Calculated properties

BEEF-vdW on rev-vdW-DF2 geometries predicts that an ordered monolayer of the thiol C4H10S (R-SH → RS* + ½ H2, R = butyl) on bare (100) surface of TiC (remark: not checked against measurements; a small difference, which magnifies errors) has an energy change per molecule added on taking the packing density from 3.57 to 4.29 per nm² (negative if energy is released) of 0.0 eV and an energy change per molecule added on taking the packing density from 4.29 to 5.36 per nm² (negative if energy is released) of -0.3 eV. r²SCAN ΔSCF on r²SCAN+rVV10 geometries predicts that a surface O atom (bonded to H and Si, and to In of the adsorbate; donating an H bond to O; 0.1 Å below the adsorbate-free surface's top heavy atom) beside intact adsorbed InI3 on hydroxylated α-cristobalite SiO2(101) (single silanols, 4.9 OH/nm²) (areal coverage of 0.61 per square nanometer) (remark: its lab check passed, but had no case like this) has a binding energy Eb of the oxygen 1s level with respect to the vacuum level of the surface without adsorbates (calibrated to one measured line) of 539.08 eV, an O 1s core-level shift with respect to the substrate line of 1.11 eV, an O 1s initial-state shift vs. the substrate line of 1.24 eV and a relaxation contribution to the O 1s chemical shift with respect to the substrate peak of -0.13 eV. r2SCAN meta-GGA predicts that the (100) surface plane of cobalt monosilicide (CoSi) (space group P2_13, cubic) (B20 structure, 17.5 Å slab, relaxed in the 1×1 cell, cut between atomic planes 1.28 Å apart, with Co and Si outermost on both sides, for the Co atom 0.89 Å below the outermost atom) (remark: r2SCAN probably overstates the clean faces' magnetism) has a z − z_bulk (z along the outward surface normal) of -0.03 Å, a magnitude of the lateral shift from the unrelaxed bulk position of 0.07 Å, a q_Bader of -0.49 e, a shortest cobalt-silicon distance of 2.266 Å and an on-site magnetic moment m of 0.28 μ_B. PBEsol on HSE06 geometries gives a Sn vacancy defect adjacent to a Sb-on-Sn substitution in rutile tin dioxide (space group P4_2/mnm, tetragonal) (charge -2, spin 1/2, about C1 symmetry, nucleus: Sn with 6 O at 2.04 to 2.09 Å, 3.98 Å from the atom with the most spin) (remark: not fully relaxed) a local spin population from Voronoi analysis of -0.001 electrons.